Calculated properties

B at the Ga position adjacent to Mn at the Ga position in gallium mononitride (GaN) (charge -1, spin 5/2, about C1 symmetry, nucleus: Ga with 4 N at 1.90 to 1.97 Å, 3.2 Å from the atom with the most spin) was studied in PBEsol on HSE06 geometries (remark: the isotropic part lacks core polarization), where its isotropic hf interaction constant a of ⁶⁹Ga equals 10.5 MHz and its axial hyperfine coupling constant b of ⁶⁹Ga (with A∥ = a + 2b) equals 0.56 MHz.
InMe3 adsorbed on α-cristobalite SiO2(101) with 4.9 NH2 per nm² (molecular adsorption, coverage 0.61 nm⁻²) was studied in ωB97M-V//r²SCAN+rVV10 (remark: not checked against measurements; the surface is metastable, as it has a lower form), where its adsorption energy, defined as E(adsorbate/surface) − E(surface) − E(free adsorbate) equals -1.12 eV.
An ordered monolayer of C6H6O (R-OH → RO* + ½ H2, R = phenyl) on clean (110) facet of NiAl (grafting density 4.33 molecules/nm², 2 per simulation cell) was studied in r²SCAN+rVV10 on rev-vdW-DF2 geometries (remark: not checked against measurements), where its ΔE_rxn per molecule (vs uncoated surface + gas, negative if favourable) equals -1.15 eV and its work function of the bare surface equals 4.86 eV.
Within harmonic transition-state theory on rev-vdW-DF2, AlH(dmap)* dissociation to AlH* + dmap* on Ni(111) (dmap: 1-dimethylamino-2-propoxide) (remark: this method missed its lab check on barriers; DFT didn't follow the whole path) is found to have a log₁₀ of the forward rate constant kf (s⁻¹) at 200 °C of 8.9, a log₁₀ of the forward rate constant kf (s⁻¹) at 300 °C of 9.7, a log₁₀ of the forward rate constant kf (s⁻¹) at 400 °C of 10.2 and a log10 of the reverse reaction rate per site in s⁻¹ at unit coverages and 300 °C of 7.1.
The reaction O-H* + Si2Cl6 → O-Si(SiCl3)Cl2* + HCl (first ligand exchange; SiCl3 = trichlorosilyl) on Si(100)-2×1 saturated with coadsorbed OH and H (one pair per dimer, all OH on one side of the row) (1.18 nm² surface cell) was studied in transition-state theory on RPBE//r²SCAN+rVV10 (remark: r2SCAN+rVV10 missed its lab check on barriers; a higher saddle may lie on the way; a lower path may exist), where its log10(r/s⁻¹) per free site from the gas at 1 Torr and 100 °C equals -18.6, its log10(r/s⁻¹) per free site from the gas at 1 Torr and 200 °C equals -14.9, its log10(r/s⁻¹) per free site from the gas at 1 Torr and 300 °C equals -12.4 and its log10(r/s⁻¹) per free site from the gas at 1 Torr and 400 °C equals -10.7.
Within RPBE on r²SCAN geometries, vacancy-mediated migration of La in ruthenium monoaluminide (RuAl) (Pm-3m) (substitutional on the Al site, paired with an Al vacancy, chemical potentials limited by the elemental phases or spontaneous vacancy formation, competing compounds neglected) (remark: the same calculation in r2SCAN missed its lab check; a structure wasn't relaxed in its final electronic state; an upper bound; the vacancy wasn't relaxed in its final electronic state; diffusion in real samples may be far faster) is found to have an activation energy of diffusion with equilibrium vacancies, Ru-rich of 4.79 eV and an activation energy of diffusion with equilibrium vacancies, Al-rich of 6.06 eV.
an adlayer of AlF on Ir(100) (1.19 nm² cell) was studied in r²SCAN+rVV10//rev-vdW-DF2 (remark: not checked against measurements; lies above a mixture of thinner and denser layers in rev-vdW-DF2), where its average chemisorption or physisorption energy per adsorbate at 5.0 per nm², negative if bound equals -4.93 eV.
Within HSE06 on r²SCAN geometries, Fe_Ga at the As-core Lomer edge dislocation in gallium monoarsenide (GaAs) (F-43m) (Burgers vector 1/2⟨110⟩, line along ⟨110⟩, glide plane (001), core structure: 5/7 ring, one defect per 16.0 Å of line) (remark: the same calculation in r2SCAN missed its lab check in Si; may be much too strong, as the cell's other dislocations add to the shear; includes the potential of a charged line, which depends on the cell; the crystal between the cell's cores is strongly sheared) is found to have an Eb to the dislocation (q = -1, Eb > 0 attractive) of 0.92 eV.
*RhCl(PF3)2 → *Rh(PF3)2 + *Cl on Rh(211) predosed with boron to 11.2 atoms nm⁻² (1.78 nm² surface supercell) was studied in rev-vdW-DF2 (remark: this method missed its lab check on clean surfaces' barriers; the surface itself rearranges; only an estimate, as no saddle converged; the clean surface's value is doubtful), where its coverage-induced shift of the transition-state energy from its clean-surface value, both relative to the gas phase equals 0.30 eV.
A surface O atom (bonded to 2 Hf, and to C of the adsorbate; accepting an H bond from O; 0.3 Å below the adsorbate-free surface's top heavy atom) beside intact adsorbed CO2 on aminated (001) surface of monoclinic HfO2 with 3.8 bridging NH2 and 3.8 bridging OH groups per nm² (adsorption density 0.95 nm⁻²) was studied in r²SCAN ΔSCF on r²SCAN+rVV10 geometries (remark: its lab check passed, but had no case like this; the surface is metastable, as it has a lower form; at best metastable, as a reacted form is lower), where its EB(O 1s) (adsorbate-free surface E_vac = 0, calibrated to one experimental line) equals 536.15 eV, its O 1s core-level shift with respect to the substrate line equals 1.44 eV, its O 1s BE shift from the substrate line (initial-state part only) equals 0.88 eV and its final-state term of ΔEB(O 1s) relative to the substrate peak equals 0.56 eV.
Within r²SCAN-D4//ωB97X-D3(BJ), the reactant complex of the gas-phase ligand exchange Cu(dmap)2 + BCl3 → Cu(dmap)Cl + BCl2OCH(CH2N(CH3)2)(CH3) (doublet; dmap: 1-dimethylamino-2-propoxide) (remark: not checked against measurements) is found to have an enthalpy relative to the separated reactants at 298 K of -162.9 kJ/mol.
Within LAK on r²SCAN geometries, an O atom (neighbours Ga at 1.87 Å (which has 3 O), Zn at 1.90 Å (4 O), In at 2.06 Å (6 O); 2.95 Å from the defect) at an O vacancy with one H 2.1 Å away (charge -1; as H on metal; the missing O was bonded to 1 Ga and 3 Zn; the metals nearest to the vacant site are Ga at 1.5 Å, Zn at 1.7 Å, Zn at 1.8 Å, Zn at 2.0 Å and Zn at 3.3 Å) in amorphous In-Ga-Zn oxide (In:Ga:Zn = 1:1:2) (remark: such values missed their lab check; a learned potential made the glass; it may ionize in a larger cell; metals trap two of the electrons, and in HSE06 such forms are almost never as stable as charge +1) is found to have a nuclear quadrupole coupling constant C_Q of ¹⁷O of 3.88 MHz and a quadrupole asymmetry parameter η of 0.28.
Within HSE06 on r²SCAN geometries, a Zn atom (bonded to 4 O at 1.97 to 2.00 Å) in amorphous mixed oxide of indium, gallium and zinc in the atomic proportions 2:1:3 (defect-free, melt-quenched sample 4) (remark: such values missed their lab check; a learned potential made the glass) is found to have a C_Q(⁶⁷Zn) of -9.8 MHz.
Au at the coincidence heterointerface formed by Ta-terminated trigonal Ta2N(0001) and Cu(111) (optimal segregation site, A = 0.72 nm² per solute, coincidence lattice of 13:9 surface meshes, azimuthal rotation 13.9°, Ta2N strained by -1.2% and -1.2%) was studied in r2SCAN (remark: an idealized interface, with no sites tried inside the Ta2N), where its distance from the Au solute to the nearest Cu atom equals 2.59 Å, its QTAIM charge of the Au solute equals -0.59 e and its Au solute Voronoi volume equals 12.7 Å³.
Within ωB97M-V/SMD//B3LYP-D4, the aqueous cleavage of the Si-H bond of Si-H at a corner of a ten-atom cage cut from silicon and capped with H, as on a (111) face (a cluster model of silicon) by HF with H3O⁺ (3 further explicit waters, etchant at 1 mol/L, its parts already together, direct path with no adduct) (remark: this method missed its lab check) is found to have an electronic energy of the pre-reaction complex with respect to the separated reactants of -23.3 kJ/mol, an electronic energy of the transition state relative to the separated reactants (Si-F forms, Si-H breaks and H transfer) of 89.3 kJ/mol and a ΔE_elec of the product complex vs. separated reactants of -67.3 kJ/mol.
Within PBEsol on r²SCAN geometries, vacancy-mediated migration of Rh in hafnium(IV) carbide (HfC) (Fm-3m) (Hf-site substitutional–vacancy pair, vacancy also on the Hf site) (remark: not checked against measurements) is found to have an impurity–vacancy binding energy (positive if attractive) of 1.42 eV.
the gas-phase ligand exchange Ir(acac)3 + AlH3 → IrH(acac)2 + AlH2(acac) (acac: acetylacetonate) was studied in ωB97M-V//ωB97X-D3(BJ) (remark: not checked against measurements; part of the path wasn't followed, so the barrier may be higher; a far lower saddle may exist), where its activation enthalpy ΔH‡ at 298 K for the singlet pathway from isolated reactants equals -58.7 kJ/mol.
The reaction Si-H + HCl → Si-Cl + H2 of one molecule with one Si-H bond in amorphous SiCN:H dielectric whose H atomic fraction is 21% (represented by Si46N32C26H28) (at a representative 1.49 Å Si–H bond, with the attacked Si coordinated by 1 H, 1 N and 2 C, and the leaving H by 1 Si) was studied in PBE0-D3(BJ) on r²SCAN+rVV10 geometries (remark: the same calculation in r2SCAN+rVV10 missed its lab check on reaction energies; the glass is a bond-switching model; other bonds change too; this glass's gap and easiest reactions may be those of defects), where its E_products − E_reactants (free molecule and empty glass as reactants, byproduct removed to the gas phase) equals -0.96 eV.
A Zn atom (bonded to 4 O; 2.45 Å from the defect) at interstitial H (charge -1; as a hydroxyl; nearest metals Zn at 2.4 Å, In at 2.4 Å, Zn at 2.4 Å, In at 2.5 Å and Zn at 2.9 Å) in amorphous mixed oxide of indium, gallium and zinc in the atomic proportions 5:1:6 was studied in HSE06 on r²SCAN geometries (remark: such values missed their lab check; a learned potential made the glass; the structure isn't a minimum in HSE06; it may ionize in a larger cell; metals trap two of the electrons, and in HSE06 such forms are almost never as stable as charge +1), where its C_Q(⁶⁷Zn) equals 27.8 MHz.
an extra F atom in amorphous Ta50N32O18 (mean over cells) was studied in r²SCAN on a learned potential's geometries (remark: a learned potential made the glass; too high, as those sites weren't relaxed in DFT), where its median energy of the non-lowest sites above the most stable equals 2.89 eV.
Within r²SCAN-D4/SMD//B3LYP-D4, the aqueous cleavage of the Si-Si bond of SiH(OH)-SiH2 in the ring SiH(OH)(SiH2)5 (a cluster model of amorphous silicon) by F⁻ (3 extra explicit H2O, [etchant] = 1 M, associative pathway) (remark: this method missed its lab check; no saddle was found, so a constrained structure stands in for it) is found to have a relative Gibbs energy of TS2 (Si-Si cleavage, 25 °C, separated reactants = 0) of 45.0 kJ/mol.
Within ωB97X-D3(BJ), the transition state for conversion of Ta(CH3)(NH2)2Cl2 and NH3 into Ta(NH2)3Cl2 and CH4 by homogeneous vapor-phase protonolysis (on the singlet surface) is found to have an imaginary frequency magnitude of 1410 1/cm, a bond length d_Ta–H of the additional bond between the two reacting species of 2.09 Å, a Ta-H Mayer bond order (extra bond between the reactants) of 0.15 and a sum of Hirshfeld charges on the atoms of the first reactant of -0.03 e.
Within HISS, V_O–N complex near the a-HfO2/a-InGa3Zn2O8 interface (at a depth of 0.7 Å in amorphous InGa3Zn2O8 from interface 1) (remark: one site in one model; the glass itself may hold the carrier; includes a wider rearrangement of the stack; an unsure charge correction; the same calculation in HSE06 missed its lab check) is found to have a (+5/+3) charge transition level above the a-InGa3Zn2O8 VBM of 2.86 eV.
Within PBEsol, CaO:Ba (rock salt, 1 Ba_Ca in 16 f.u.) (stress-free, space group Im-3m) (remark: not checked against measurements) is found to have a calculated energy gap of 3.17 eV.